With r2SCAN, we obtain for YScZrO5 (P1) a net spin moment of 0.00 μ_B/atom.

Calculations on BiAl3O6 (R-3) with r²SCAN+rVV10 yield a net spin moment of 0.00 μ_B/atom.

Calculations on Ti2RuO5 (P2_1/c) with r²SCAN+U yield a net spin moment of 0.00 μ_B/atom.

Calculations on SnMoN2 (P-6m2) with r²SCAN+rVV10 yield a net spin moment of 0.00 μ_B/atom.

With HSEsol, we obtain for CsLu(AsO4)F (Pna21) a net spin moment of 0.00 μ_B/atom.

With r2SCAN, we obtain for Sr2B (P6_3/mmc) a net spin moment of 0.00 μ_B/atom.

Calculations on chalcopyrite magnesium silicon nitride with r²SCAN+rVV10 yield a net spin moment of 0.00 μ_B/atom.

With r2SCAN, we obtain for orthorhombic chrome carbide a net spin moment of 0.00 μ_B/atom.

With r²SCAN+rVV10, we obtain for Cu3InO3 (Pnna) a net spin moment of 0.00 μ_B/atom.

With r²SCANh, we obtain for TlCd2AuS4 (I4/m) a net spin moment of 0.00 μ_B/atom.

With r2SCAN, we obtain for CaLa3Mg5 (P4/nmm) (remark: the magnetic order is undecided) a net spin moment of 0.02 μ_B/atom.

With r2SCAN, we obtain for Ti2NiB3 (Cmcm) a net spin moment of 0.00 μ_B/atom.